DFT results

Sc5AlN6 in C2/m (+1% biaxial strain in the (001) plane) was studied in GGA-PBE, where its E(ε) − E(0) equals 3.055 meV per atom and its mean biaxial stress (tension positive) equals 4.573 GPa.